Computed values

We ran r2SCAN on orthorhombic ScCm2NbO7 (#74) and found that its mean Bader basin volume (Sc) is 8.5 Å³, its mean Bader basin volume (Cm) is 16.9 Å³, its mean Bader basin volume (Nb) is 8.9 Å³ and its mean Bader basin volume (O) is 13.5 Å³.

We ran r2SCAN+U on KFeHBP2O9 (P-1) and found that its mean Bader basin volume (K) is 18.9 Å³, its mean Bader basin volume (Fe) is 7.5 Å³, its mean Bader basin volume (H) is 3.0 Å³, its mean Bader basin volume (B) is 1.1 Å³, its mean Bader basin volume (P) is 2.7 Å³ and its mean Bader basin volume (O) is 15.0 Å³.

We ran r2SCAN on hexagonal intermetallic Sr2Au3Sn6 (#189) and found that its mean Bader basin volume (Sr) is 21.0 Å³, its mean Bader basin volume (Au) is 29.9 Å³ and its mean Bader basin volume (Sn) is 27.6 Å³.

When monoclinic Na2NiRh2Se6 (sodium nickel rhodium selenide) (#12) is calculated with r2SCAN, the mean Bader basin volume (Na) is 10.0 Å³, the mean Bader basin volume (Ni) is 10.6 Å³, the mean Bader basin volume (Rh) is 15.6 Å³ and the mean Bader basin volume (Se) is 29.1 Å³.

When cubic Tl2PbO4 (thallium lead oxide) (#227) is calculated with r2SCAN, the mean Bader basin volume (Tl) is 16.4 Å³, the mean Bader basin volume (Pb) is 25.6 Å³ and the mean Bader basin volume (O) is 14.5 Å³.

When Sr2Rh3Ga5 (Ibam) is calculated with r2SCAN, the mean Bader basin volume (Sr) is 17.7 Å³, the mean Bader basin volume (Rh) is 22.5 Å³ and the mean Bader basin volume (Ga) is 17.7 Å³.

We ran r2SCAN on Mn2Al3Si (Fd-3m) and found that its mean Bader basin volume (Mn) is 17.5 Å³, its mean Bader basin volume (Al) is 10.5 Å³ and its mean Bader basin volume (Si) is 16.4 Å³.

When La3Zn3Ge2SbO14 (P321) is calculated with r2SCAN, the mean Bader basin volume (La) is 19.3 Å³, the mean Bader basin volume (Zn) is 9.8 Å³, the mean Bader basin volume (Ge) is 8.3 Å³, the mean Bader basin volume (Sb) is 9.0 Å³ and the mean Bader basin volume (O) is 14.4 Å³.

When orthorhombic intermetallic CaNiPt (#74) is calculated with r2SCAN, the mean Bader basin volume (Ca) is 12.5 Å³, the mean Bader basin volume (Ni) is 15.0 Å³ and the mean Bader basin volume (Pt) is 22.9 Å³.

We ran r2SCAN+rVV10 on Y6AsTe3Se2 (C2/m) and found that its mean Bader basin volume (Y) is 16.6 Å³, its mean Bader basin volume (As) is 33.7 Å³, its mean Bader basin volume (Te) is 40.1 Å³ and its mean Bader basin volume (Se) is 31.9 Å³.

We ran r2SCAN on MnSc3Se6 (R-3) and found that its mean Bader basin volume (Mn) is 11.4 Å³, its mean Bader basin volume (Sc) is 11.3 Å³ and its mean Bader basin volume (Se) is 32.3 Å³.

When monoclinic Ba3MoO6 (barium molybdenum oxide) (#12) is calculated with r2SCAN, the mean Bader basin volume (Ba) is 23.9 Å³, the mean Bader basin volume (Mo) is 8.4 Å³ and the mean Bader basin volume (O) is 14.8 Å³.

When Ta4Nb2Au3C3 (C2/c) is calculated with r2SCAN, the mean Bader basin volume (Ta) is 12.9 Å³, the mean Bader basin volume (Nb) is 12.8 Å³, the mean Bader basin volume (Au) is 22.3 Å³ and the mean Bader basin volume (C) is 11.1 Å³.

When monoclinic CsYCuBr5 (cesium yttrium copper bromide) (#15) is calculated with r2SCAN+rVV10, the mean Bader basin volume (Cs) is 38.7 Å³, the mean Bader basin volume (Y) is 14.8 Å³, the mean Bader basin volume (Cu) is 16.3 Å³ and the mean Bader basin volume (Br) is 39.9 Å³.

When rhombohedral V2Mn3Ge2 (vanadium manganese germanide) (#160) is calculated with r2SCAN, the mean Bader basin volume (V) is 12.3 Å³, the mean Bader basin volume (Mn) is 12.9 Å³ and the mean Bader basin volume (Ge) is 20.2 Å³.

When orthorhombic Sr2InZrS5 (strontium indium zirconium sulfide) (#36) is calculated with r2SCAN, the mean Bader basin volume (Sr) is 18.7 Å³, the mean Bader basin volume (In) is 17.3 Å³, the mean Bader basin volume (Zr) is 14.5 Å³ and the mean Bader basin volume (S) is 28.7 Å³.